Calculated properties

r2SCAN+rVV10 gives a surface Ti atom (bonded to 5 N, and to N of the adsorbate; level with the adsorbate-free surface's top heavy atom; one of 2 alike) beside the adsorbed product of the step SiMe2(NMe2)2 → SiMe2(NMe2)* + NMe2* on clean TiN(100) (adsorbed at an areal density of 0.86/nm²) (remark: the product may have lower forms) a shortest bond length Ti-N of 2.12 Å, a longest bond length Ti-N of 2.13 Å and a bond length Ti-N (to the adsorbate) of 2.32 Å.